Calculated properties

According to DFT (LDA), O3PbZr (P4mm) has a calculated band gap of 2.13 eV.
At the DFT-PBEsol level, Pb2Se5Sn8Te5 (Cm) (biaxially strained by -0.8% in the (001) plane) shows a calculated band gap of 0.00 eV.
At the DFT-HSE06 level, PtS8Sn3 (C2/m) shows a calculated band gap of 1.68 eV.
At the DFT-HSE06 level, GeO4Zr (I-4m2) shows a calculated band gap of 4.44 eV.
According to DFT-PBE, RuSi (Fm-3m) (at 4.5 GPa) (remark: doubtful) has a mean density of states in a window of roughly ±0.2 eV centred on E_F of 0.266 states/eV per atom and a mean Fermi speed of 3.263 10⁵ m/s.
According to r²SCAN0, AlInLuO6Sc (R3) has a calculated band gap of 6.48 eV.
At the DFT-PBE level, LuNaSSe (I4_1md) (uniaxial [110] strain of +1.5%, laterally clamped) shows a min. optical phonon freq. at Γ (imag. as negative) of 46.72 1/cm, a mean high-frequency relative permittivity of 6.050 and an isotropically averaged refractive index n(λ → ∞) of 2.460.
According to DFT-PBE, Pr3Tl (Pm-3m) (on the lattice of La3Tl) has a ⟨d_NN⟩ of 3.594 angstrom and an average nearest-neighbor distance at the 12-coordinate Pr site of 3.594 angstrom.